The (100) surface of WFeIr2 in I4/mmm (5.7 Å film) was studied in r2SCAN meta-GGA, where its magnetic moment equals 0.64 μB/atom.
The (100) surface of GdTiO3 in Pnma (5.6 Å film) was studied in PBEsol+U+SOC, where its magnetic moment equals 1.59 μB/atom.
Within r2SCAN meta-GGA, a (110)-oriented L21 GdCu2In surface (d_slab = 9.3 Å) is found to have a magnetic moment of 1.86 μB/atom.
Within HSEsol, a (10-10)-oriented CdCo2F6 surface in P-31m (d_slab = 17.9 Å) is found to have a magnetic moment of 0.67 μB/atom.
a (010)-oriented PdNi3 surface in C2/m (d_slab = 7.7 Å) was studied in r2SCAN meta-GGA, where its magnetic moment equals 0.69 μB/atom.
Within HISS, a slab model of the (11-20) surface of GdCuO2 (slab thickness of about 7 Å, indexed in the ordered cell, Gd atoms nearest the surface replaced with Co) is found to have a magnetic moment of 1.38 μB/atom.
Within r2SCAN meta-GGA, a (11-20)-oriented TaNb2VN4 surface in P3m1 (d_slab = 5.8 Å) is found to have a magnetic moment of 0.04 μB/atom.
Within BEEF-vdW, a (010)-oriented GdSeO3Cl surface in Pnma (d_slab = 10.5 Å) is found to have a magnetic moment of 1.17 μB/atom.
The (100) surface of Ti3Au4Al in I4/mmm (8.8 Å film) was studied in DFT (PBEsol), where its magnetic moment equals 0.24 μB/atom.
A slab model of the (10-10) surface of CoPt2O6 (slab thickness of about 13 Å, indexed in the ordered cell, O atoms nearest the surface replaced with Se) was studied in HSE06 hybrid DFT, where its magnetic moment equals 0.40 μB/atom.
a (010)-oriented LaVOSe2 surface in C2/m (d_slab = 3.9 Å) was studied in DFT (PBEsol), where its magnetic moment equals 0.40 μB/atom.
Within HSEsol, AgCo2NiF8 in Cmmm (remark: not the ground state) is found to have a magnetic moment of 0.75 μB/atom.
InFe2Co9N3 in P-3m1 was studied in DFT (PBEsol), where its magnetic moment equals 1.13 μB/atom.
VFeMo6B8 in Cm was studied in HSE06 hybrid DFT, where its magnetic moment equals 0.24 μB/atom.
Ti3Al2 in C2/m was studied in N12, where its magnetic moment equals 0.00 μB/atom.
Within vdW-DF-cx+SOC, a (001) film of Fe3Pt2 (about 9 Å thick ({100} on the underlying cubic axes), with Ru for the outermost Fe) is found to have a magnetic moment of 0.63 μB/atom.